Simulation summary

Formula	Space group	System	Functional	Remark	Result
borophosphosilicate glass with three B and two P to 14 Si (modelled as Si28B6P4O75)	-	one Ar atom, at one cell's lowest site, centred 3.09 Å from the nearest atom of the undisturbed glass, closest contact Ar to O 3.17 Å	rev-vdW-DF2 on r2SCAN+rVV10 geometries	not checked against measurements; the glass is a bond-switching model	solution energy E_sol (gas-phase reference, negative = bound) -0.23 eV
pentatitanium trisilicide	P6₃/mcm, hexagonal	substitutional Au impurity at the Ti site, most stable of the symmetry-inequivalent sites	PBEsol on r2SCAN geometries	not checked against measurements	solution energy of Au relative to bulk Au and bulk Ti 1.22 eV